[ωB97X-D3(BJ)] gaseous Ge(O)H⁻, singlet, anion of: hydridooxogermanium: Ge-O distance = 1.687 Å, Ge-H distance = 1.692 Å, H-Ge-O angle = 103 degrees
[B3LYP-D4/C-PCM] first transition state in the aqueous cleavage of the Ge-O bond of Ge(OH)3-OSiH3 (a cluster model of SiGe's oxide) by H3PO4, 3 further explicit waters, etchant at 1 mol/L, associative path; at this point: Ge-O forms: Ge-O distance (bond to the leaving group) = 1.772 Å, magnitude of the imaginary frequency = 51 cm-1, Ge-O distance (forming bond) = 2.689 Å, angle between the forming bond and the bond to the leaving group = 175 degrees
[B3LYP-D4/C-PCM] first transition state in GeO₂ hydrolysis in liquid water, modeled as Ge-O bond breaking in the Ge(OGeH₃)(OH)₂-OGeH₃ cluster, 3 further explicit waters, in pure water, associative path; at this point: Ge-O forms: Ge-O distance (bond to the leaving group) = 1.788 Å, magnitude of the imaginary frequency = 65 cm-1, Ge-O distance (forming bond) = 2.470 Å, angle between the forming bond and the bond to the leaving group = 175 degrees
[B3LYP-D4/C-PCM] first intermediate of Ge–O bond scission in GeCl₃-OGeH₃ (GeO₂ cluster model) by aqueous HF₂⁻, 3 further explicit waters, etchant at 1 mol/L, associative path; at this point: adduct: Ge-O distance (bond to the leaving group) = 1.784 Å, Ge-F distance (new bond) = 1.888 Å, angle between the new bond and the bond to the leaving group = 90 degrees
[B3LYP-D4/C-PCM] the third transition state in the aqueous cleavage of the Ge-O bond of Ge(OH)2F-OSiH3 (a cluster model of SiGe's oxide) by H3PO4, 3 further explicit waters, etchant at 1 mol/L, associative path; at this point: Ge-O breaks: Ge-O distance (bond to the leaving group) = 2.570 Å, magnitude of the imaginary frequency = 76 cm-1
[B3LYP-D4/C-PCM] the third transition state in the aqueous cleavage of the Ge-O bond of Ge(OH)F2-OGe(OH)3 (a cluster model of GeO2) by HF2⁻, 3 further explicit waters, etchant at 1 mol/L, associative path; at this point: H transfer: Ge-O distance (bond to the leaving group) = 1.957 Å, magnitude of the imaginary frequency = 597 cm-1
[B3LYP-D4/C-PCM] third intermediate in the aqueous cleavage of the Ge-O bond of GeCl3-OGeH3 (a cluster model of GeO2) by HF with H3O⁺, 3 further explicit waters, etchant at 1 mol/L, its parts already together, associative path; at this point: adduct: Ge-O distance (bond to the leaving group) = 1.960 Å, Ge-F distance (new bond) = 1.857 Å, angle between the new bond and the bond to the leaving group = 86 degrees
[B3LYP-D4/C-PCM] first saddle point along the reaction coordinate for Ge–O cleavage by OH⁻ in water (GeO₂ modeled as a Ge(OH)₃-OGeH₃ cluster), 3 further explicit waters, etchant at 1 mol/L, associative path; at this point: Ge-O forms and H transfer: Ge-O distance (bond to the leaving group) = 1.825 Å, magnitude of the imaginary frequency = 175 cm-1, Ge-O distance (forming bond) = 2.185 Å, angle between the forming bond and the bond to the leaving group = 174 degrees
[B3LYP-D4/C-PCM] the third transition state in the aqueous cleavage of the Ge-O bond of Ge(OH)F2-OGe(OH)3 (a cluster model of GeO2) by acid hydrolysis with H3O⁺, 3 further explicit waters, etchant at 1 mol/L, associative path; at this point: H transfer: Ge-O distance (bond to the leaving group) = 1.915 Å, magnitude of the imaginary frequency = 434 cm-1
[B3LYP-D4/C-PCM] second intermediate in the aqueous cleavage of the Ge-O bond of Ge(OH)2F-OSiH3 (a cluster model of SiGe's oxide) by HF with H3O⁺, 3 further explicit waters, etchant at 1 mol/L, its parts already together, associative path; at this point: adduct: Ge-O distance (bond to the leaving group) = 1.768 Å
[B3LYP-D4/C-PCM] the first transition state in the aqueous cleavage of the Ge-O bond of Ge(OH)3-OSi(OH)3 (a cluster model of SiGe's oxide) by HCl, 3 further explicit waters, etchant at 1 mol/L, its parts already together, associative path; at this point: Ge-Cl forms: Ge-O distance (bond to the leaving group) = 1.772 Å, magnitude of the imaginary frequency = 62 cm-1, Ge-Cl distance (forming bond) = 2.722 Å, angle between the forming bond and the bond to the leaving group = 87 degrees
[B3LYP-D4/C-PCM] fourth transition state in the aqueous cleavage of the Ge-O bond of GeF3-OGe(OH)3 (a cluster model of GeO2) by F⁻, 3 further explicit waters, etchant at 1 mol/L, associative path; at this point: Ge-O breaks: Ge-O distance (bond to the leaving group) = 3.149 Å, magnitude of the imaginary frequency = 66 cm-1